Simulation summary

At the PET-OMAD-S (machine-learned potential) level, tetragonal RhPtPb₄ (No. 97) (shear strain of +6.75% between the [001] and [110] directions) shows an energy relative to the unstrained cell of 6.130 meV/atom and a shear stress of 1.344 GPa.

At the EAM (force field) level, trigonal WMo₂ (No. 164) (uniaxially strained by +2.4% along [0001]) shows an energy relative to the unstrained cell of 8.769 meV/atom and a uniaxial stress, positive in tension of 7.252 GPa.

According to PET-OMat-S (machine-learned potential), tetragonal ordered Hf₀.₅Zr₀.₅O₂ (No. 119) (shear strain of +1.5% between the [110] and [001] directions) has an energy relative to the unstrained cell of 0.313 meV/atom and a shear stress of 0.437 GPa.

According to Vashishta (force field), α-quartz silicon(IV) oxide (No. 154) (biaxially strained by -2.4% in the (0001) plane) has an energy relative to the unstrained cell of 3.507 meV/atom and a mean in-plane stress, positive in tension of -1.924 GPa.